DFT results

When the bond-breaking step NH3* → NH2* + H* on oxygen-precovered iridium (111), 9.7 O nm⁻² (lateral cell area: 1.03 nm²) is calculated with harmonic transition-state theory on r2SCAN+rVV10//rev-vdW-DF2 (remark: the same calculation in rev-vdW-DF2 missed its lab check on clean surfaces' barriers; the barrier may be too high, as the path starts above the reactants' lowest state; the layer rearranges into a higher form than its reference, and a lower one may exist; the search may have missed a lower arrangement of the layer), the common logarithm of the reaction probability per surface collision from the gas phase at 300 °C, layer blocking not included is -7.5. When the reaction Ru(cymene)(chd)* → Ru(cymene)* + chd* on Ru(10-15) precovered with 5.9 NH per nm² (1.69 nm² cell, chd: 1,3-cyclohexadiene, cymene: p-cymene) is calculated with harmonic transition-state theory on optB88-vdW//rev-vdW-DF2 (remark: the same calculation in rev-vdW-DF2 missed its lab check on clean surfaces' barriers; the layer rearranges into a higher form than its reference, and a lower one may exist; the search may have missed a lower arrangement of the layer; may be too fast, as any rise to the separated fragments isn't counted), the common logarithm of the reaction probability per surface collision from the gas phase at 300 °C, layer blocking not included is 0.0. We ran harmonic transition-state theory on RPBE//rev-vdW-DF2 on SiHCl3* dissociation to SiCl3* + H* on the (10-12) face of Si-terminated NbSi2 carrying 7.8 CH3 per nm² (lateral cell area: 1.53 nm²) (remark: the surface itself rearranges; the layer rearranges into a higher form than its reference, and a lower one may exist; may include a further rebuilding of the surface; the saddle is mainly another motion than the bond's breaking; may be too fast, as any rise to the separated fragments isn't counted) and found that its common logarithm of the reaction probability per surface collision from the gas phase at 300 °C, layer blocking not included is -23.2. When the reaction MoO2Br2* → MoO2Br* + Br* on Mo(321) precovered with 5.4 Al per nm² (1.11 nm² cell) is calculated with harmonic transition-state theory on RPBE//rev-vdW-DF2 (remark: may be too fast, as any rise to the separated fragments isn't counted), the log10 of the reactive sticking probability at 300 °C is 0.0. When the reaction Ni(CH2CHCH2)(Cp)* → Ni(cyclo[CCHCHCHCH])(CH2CHCH2)* + H* on Al/Ni-terminated NiAl(110) precovered with 3.0 (Cp) per nm² (lateral cell area: 1.64 nm²) is calculated with harmonic transition-state theory on RPBE//rev-vdW-DF2 (remark: may be too fast, as any rise to the separated fragments isn't counted), the common logarithm of the reaction probability per surface collision from the gas phase at 300 °C, layer blocking not included is -30.2. We ran harmonic transition-state theory on r2SCAN+rVV10//rev-vdW-DF2 on oxygen loss from adsorbed HCOOH (HCOOH* → CHOH* + O*) on the Rh(211) slab carrying 1.7 preadsorbed C5H4Me groups per nm² (lateral cell area: 1.78 nm²) (remark: the same calculation in rev-vdW-DF2 missed its lab check on clean surfaces' barriers; the layer has a lower arrangement that the search missed; any barrier to entering the layer is left out; the slab's lower magnetic state isn't used) and found that its common logarithm of the reaction probability per surface collision from the gas phase at 300 °C, layer blocking not included is -1.6. We ran harmonic transition-state theory on rev-vdW-DF2 on the dissociation of adsorbed cyclopentadienylaluminium dichloride into adsorbed AlCpCl and an adsorbed Cl atom on the (110) surface of Al/Ru-terminated RuAl (remark: this method missed its lab check on barriers) and found that its log10 of the reactive sticking probability at 300 °C is 0.0. We ran harmonic transition-state theory on rev-vdW-DF2 on the reaction Ni(CH2CHCH2)2* → Ni(CH2CHCH2)(CH2CCH2)* + H* on Si-terminated NiSi2(111) precovered with 7.8 Cl per nm² (1.15 nm² cell) (remark: this method missed its lab check on clean surfaces' barriers; the surface itself rearranges; the layer rearranges into a higher form than its reference, and a lower one may exist; may be too fast, as any rise to the separated fragments isn't counted) and found that its common logarithm of the reaction probability per surface collision from the gas phase at 300 °C, layer blocking not included is -20.9. When AlCl3* → AlCl2* + Cl* on Al/Sc-terminated Al3Sc(111) with 3.0 Cp/nm² preadsorbed (lateral cell area: 2.03 nm²) is calculated with harmonic transition-state theory on RPBE//rev-vdW-DF2 (remark: the saddle has no imaginary mode on a rigid slab; the surface itself rearranges; may include a further rebuilding of the surface; may be too fast, as any rise to the separated fragments isn't counted), the common logarithm of the reaction probability per surface collision from the gas phase at 300 °C, layer blocking not included is -8.7. When the elementary step MoF6* → MoF5* + F* on the Si termination of Mo3Si(110) at 14.8 nm⁻² H precoverage (lateral cell area: 1.35 nm²) is calculated with harmonic transition-state theory on r2SCAN+rVV10//rev-vdW-DF2 (remark: the same calculation in rev-vdW-DF2 missed its lab check on clean surfaces' barriers; any barrier to entering the layer is left out; may be too fast, as any rise to the separated fragments isn't counted), the common logarithm of the reaction probability per surface collision from the gas phase at 300 °C, layer blocking not included is 0.0. We ran harmonic transition-state theory on optB88-vdW//rev-vdW-DF2 on hydrogen transfer from SiH3Br* to the Sc/Si-terminated ScSi(010) surface (c < a < b axis convention) to give SiH2Br* and H* (remark: the same calculation in rev-vdW-DF2 missed its lab check on barriers; it probably has a faster way to split; no saddle was found on the path) and found that its log10 of the reactive sticking probability at 300 °C is 0.0. When W(CH3)6(ads) → W(CH2)(CH3)5(ads) + H(ads) on tetragonal WSi2(112) (Si termination, H precoverage 7.2 nm⁻²) (lateral cell area: 1.24 nm²) is calculated with harmonic transition-state theory on RPBE//rev-vdW-DF2 (remark: any barrier to entering the layer is left out; only an estimate, as no saddle converged; may be too fast, as any rise to the separated fragments isn't counted), the common logarithm of the reaction probability per surface collision from the gas phase at 300 °C, layer blocking not included is -18.4. When the reaction Al(CH3CH(CH2)CH3)3* → Al(CH3CH(CH2)CH3)2* + CH3CH(CH2)CH3* on Al-terminated θ-CuAl2(001) precovered with 1.6 acac per nm² (1.83 nm² cell, acac: acetylacetonate) is calculated with harmonic transition-state theory on rev-vdW-DF2 (remark: this method missed its lab check on clean surfaces' barriers; any barrier to entering the layer is left out; only an estimate, as no saddle converged; may be too fast, as any rise to the separated fragments isn't counted), the common logarithm of the reaction probability per surface collision from the gas phase at 300 °C, layer blocking not included is -3.0. When the elementary step SiH3N(CH3)2* → N(CH3)2* + SiH3* on the Si-terminated C54-TiSi2(111) slab bearing 1.7 C6H6 species per nm² (lateral cell area: 1.82 nm²) is calculated with harmonic transition-state theory on r2SCAN+rVV10//rev-vdW-DF2 (remark: the same calculation in rev-vdW-DF2 missed its lab check on clean surfaces' barriers; the barrier may be too high, as the path starts above the reactants' lowest state; any barrier to entering the layer is left out; may be too fast, as any rise to the separated fragments isn't counted), the common logarithm of the reaction probability per surface collision from the gas phase at 300 °C, layer blocking not included is -0.3.